{"formula": "clean Rh(111)", "case": "surface Rh atom (bonded to 9 Rh, and to S of the adsorbate; 0.1 Å above the adsorbate-free surface's top heavy atom; one of 3 alike) beside adsorbed atomic S, coverage 1.01 per nm²", "xc": "r2SCAN+rVV10", "minimum Rh–Rh bond length [Å]": 2.64, "length of the longest rhodium–rhodium bond [Å]": 2.76, "Rh–S bond length to the adsorbate [Å]": 2.24}